Within PET-OMat-S (machine-learned potential), Fe1 Ni6 Pd1 [P-6m2] is found to have a min. optical phonon freq. at Γ (imag. as negative) of 113.7 1/cm.
HfOS [P213] (+3% uniaxial strain along [001]) was studied in DFT-PBEsol, where its min. optical phonon freq. at Γ (imag. as negative) equals 99.55 1/cm, its ⟨ε_∞⟩ equals 7.327 and its mean long-wavelength refractive index equals 2.707.
Cs3VTe4 [I-43m] was studied in DFT (LDA), where its min. optical phonon freq. at Γ (imag. as negative) equals 27.49 1/cm.
Within MACE-MPA-0 (machine-learned potential), Ba3 Ge1 Se4 [P4/mmm] is found to have a min. optical phonon freq. at Γ (imag. as negative) of -152.2 1/cm.
Co3 Lu1 Pu4 [I4/mcm] was studied in SevenNet-0 (machine-learned potential) (remark: doubtful: it relaxed to a cell whose proportions differ from the given one's by over 8%), where its min. optical phonon freq. at Γ (imag. as negative) equals -132.9 1/cm.
Within PET-OMat-S (machine-learned potential), Ca2 O6 P1 Sb1 [Cmcm] is found to have a min. optical phonon freq. at Γ (imag. as negative) of -93.42 1/cm.
Co6 Cu1 Ti5 [Immm] was studied in EAM (force field) (remark: doubtful: it relaxed to a cell whose proportions differ from the given one's by over 8%), where its min. optical phonon freq. at Γ (imag. as negative) equals 100.0 1/cm.
Within SevenNet-l3i5 (machine-learned potential), V3NbMn2 [P4/mmm] is found to have a min. optical phonon freq. at Γ (imag. as negative) of 99.20 1/cm.
Within EAM (force field), Co1 Pt1 [P4/nmm] is found to have a min. optical phonon freq. at Γ (imag. as negative) of 87.81 1/cm.
Hf2Mn2Zn [Immm] was studied in SevenNet-l3i5 (machine-learned potential) (remark: doubtful: it relaxed to a cell whose proportions differ from the given one's by over 8%), where its min. optical phonon freq. at Γ (imag. as negative) equals 112.5 1/cm.
Within DFT-PBEsol, Nb1 Ni2 Rh2 W1 [Imm2] is found to have a min. optical phonon freq. at Γ (imag. as negative) of -70.83 1/cm.
Au2 Cu1 Sn4 [C2/m] was studied in MACE-MPA-0 (machine-learned potential), where its min. optical phonon freq. at Γ (imag. as negative) equals 32.76 1/cm.
Ba4 Pd1 [Pm-3m] was studied in DFT-PBEsol, where its min. optical phonon freq. at Γ (imag. as negative) equals 41.42 1/cm.
Within DFT-PBEsol, Cu1 Sb1 Sr1 [P4/nmm] (remark: doubtful: differences from other cells or methods may come from unequal k-meshes, smearings or other settings) is found to have a min. optical phonon freq. at Γ (imag. as negative) of 42.87 1/cm.
Within DFT (r2SCAN), Ir1 Mn1 Ni1 V1 [Pmmm] (remark: doubtful) is found to have a min. optical phonon freq. at Γ (imag. as negative) of 155.3 1/cm.
Na1 Nb1 Te2 [P-6m2] was studied in DFT-PBEsol, where its min. optical phonon freq. at Γ (imag. as negative) equals 107.5 1/cm.